With PBEsol, we obtain for the (110) facet of TiIrZnGa [F4̄3m] (10.8 Å thick) an E_vac − E_F of 4.53 eV.